Calculated properties

## Hf$_3$Ni$_4$Ge$_4$ (Immm, #71), r2SCAN-optimized geometry with lattice parameters a < b < c
r²SCAN + Boltzmann transport with a constant mean free path results
remark: this method missed its lab check; so anisotropic that a polycrystal's value can lie far from the mean
apparent carrier concentration from the magnitude of the mean Hall coefficient at 295 K: 0.756 ×10²² cm⁻³
μ$_{Hall}$/ℓ (T = 295 K, MFP ℓ in nm): 2.20 cm² V⁻¹ s⁻¹

## ZrReSi (P$\bar{6}$2m, #189), geometry optimized at the r²SCAN level
LAK + Boltzmann transport with a constant mean free path results
remark: the same calculation in r2SCAN missed its lab check; so anisotropic that a polycrystal's value can lie far from the mean
apparent carrier concentration from the magnitude of the mean Hall coefficient at 295 K: 0.336 ×10²² cm⁻³
μ$_{Hall}$/ℓ (T = 295 K, MFP ℓ in nm): 4.98 cm² V⁻¹ s⁻¹